Calculated properties

| compound | case | functional | cell parameter a [Å] | avg. NN distance r$_{NN}$ [Å] | vertical distance between the top and bottom atoms [Å] | minimum distance from Nb to its nearest neighbors [Å] | longest center-to-vertex distance in the Nb coordination polyhedron [Å] |
|---|---|---|---|---|---|---|---|
| NbTe$_2$ | two-dimensional crystal | PBE | 3.697 | 2.820 | 3.685 | 2.820 | 2.820 |